incoming H atom adsorbed on Rh(111) with 11.9 H per nm² already on the surface, simulation cell of 1.01 nm² in the surface plane / rev-vdW-DF2 / d_min(H–Rh), adsorbate H to surface Rh: 1.84 Å